Computed values

| compound | system | method | remark | silicon vacancy formation energy [eV] | E^f_SIA (Si) [eV] |
|---|---|---|---|---|---|
| Si self-diffusion along the Σ7 (321)[-111] symmetric tilt grain boundary in diamond-cubic Si | charge 0 | DFT-r2SCAN | not checked against measurements | 0.96 | 1.71 |